Compound & Space group & Method & Result \\
\hline
Sc2MoMn3 & C2/m & r2SCAN meta-GGA & average QTAIM charge of Sc 1.44 e; average QTAIM charge of Mo -1.13 e; average QTAIM charge of Mn -0.59 e \\
KBa2Cr2F11 & I4/mmm & r2SCAN+U & average QTAIM charge of K 0.94 e; average QTAIM charge of Ba 1.74 e; average QTAIM charge of Cr 2.04 e; average QTAIM charge of F -0.77 e \\
La4Rh2Pd5 & P2/m & r2SCAN meta-GGA & average QTAIM charge of La 1.48 e; average QTAIM charge of Rh -1.00 e; average QTAIM charge of Pd -0.79 e \\
Fe14ZnAl & P4/mmm & r2SCAN meta-GGA & average QTAIM charge of Fe -0.09 e; average QTAIM charge of Zn -0.10 e; average QTAIM charge of Al 1.31 e \\
TiMo2 & Fmmm & r2SCAN meta-GGA & average QTAIM charge of Ti 0.94 e; average QTAIM charge of Mo -0.47 e \\
BaBiAlSe4 & P2_1/m & r2SCAN+rVV10 & average QTAIM charge of Ba 1.49 e; average QTAIM charge of Bi 1.22 e; average QTAIM charge of Al 2.25 e; average QTAIM charge of Se -1.24 e \\
Sm2CdGe2 & P4/mbm & r2SCAN meta-GGA & average QTAIM charge of Sm 1.42 e; average QTAIM charge of Cd -0.37 e; average QTAIM charge of Ge -1.23 e \\
Ba2TaN3 & Cmcm & r2SCAN meta-GGA & average QTAIM charge of Ba 1.41 e; average QTAIM charge of Ta 2.36 e; average QTAIM charge of N -1.73 e \\
La2Cu2Al & P4/mbm & r2SCAN meta-GGA & average QTAIM charge of La 1.28 e; average QTAIM charge of Cu -0.97 e; average QTAIM charge of Al -0.62 e \\
ScMg2Au & P4mm & r2SCAN meta-GGA & average QTAIM charge of Sc 1.37 e; average QTAIM charge of Mg 0.51 e; average QTAIM charge of Au -2.40 e \\
Ti5Nb2Mo5 & C2/m & r2SCAN meta-GGA & average QTAIM charge of Ti 1.03 e; average QTAIM charge of Nb 0.15 e; average QTAIM charge of Mo -1.09 e \\
divanadium pentoxide & P2_1/c & r2SCAN+rVV10 & average QTAIM charge of V 2.29 e; average QTAIM charge of O -0.92 e \\
Rb3AmP2S8 & P21 & r2SCAN+rVV10 & average QTAIM charge of Rb 0.84 e; average QTAIM charge of Am 1.81 e; average QTAIM charge of P 1.64 e; average QTAIM charge of S -0.95 e \\
Sc5Ir2Ga5 & Immm & r2SCAN meta-GGA & average QTAIM charge of Sc 1.47 e; average QTAIM charge of Ir -1.98 e; average QTAIM charge of Ga -0.68 e \\
Ba5Sr2Ag & Pbam & r2SCAN meta-GGA & average QTAIM charge of Ba 0.27 e; average QTAIM charge of Sr 0.31 e; average QTAIM charge of Ag -1.86 e \\
La6PdCu & I4/mmm & r2SCAN meta-GGA & average QTAIM charge of La 0.49 e; average QTAIM charge of Pd -1.67 e; average QTAIM charge of Cu -1.25 e \\
LiAgNpBr6 & P-31c & r2SCAN+U & average QTAIM charge of Li 0.91 e; average QTAIM charge of Ag 0.59 e; average QTAIM charge of Np 2.17 e; average QTAIM charge of Br -0.61 e \\
Ni3Pd2Pt6 & P-1 & r2SCAN meta-GGA & average QTAIM charge of Ni 0.47 e; average QTAIM charge of Pd 0.00 e; average QTAIM charge of Pt -0.24 e \\
YAlSe3 & Pm & r2SCAN+rVV10 & average QTAIM charge of Y 1.95 e; average QTAIM charge of Al 2.22 e; average QTAIM charge of Se -1.39 e \\
TiB & Cmcm & r2SCAN meta-GGA & average QTAIM charge of Ti 1.34 e; average QTAIM charge of B -1.34 e \\
C16H10BrN4O3Re & P-1 & r2SCAN+rVV10 & average QTAIM charge of Re 1.45 e; average QTAIM charge of C 0.45 e; average QTAIM charge of O -1.22 e; average QTAIM charge of N -1.34 e; average QTAIM charge of H 0.10 e; average QTAIM charge of Br -0.62 e \\
Sr2Rh3 & Cmce & r2SCAN meta-GGA & average QTAIM charge of Sr 1.30 e; average QTAIM charge of Rh -0.87 e \\
ordered Mg0.5Zn4.5Ag & R-3m & r2SCAN meta-GGA & average QTAIM charge of Mg 1.59 e; average QTAIM charge of Ag -0.17 e; average QTAIM charge of Zn -0.14 e \\
MnZn8 & I4/mmm & r2SCAN meta-GGA & average QTAIM charge of Mn 0.45 e; average QTAIM charge of Zn -0.06 e \\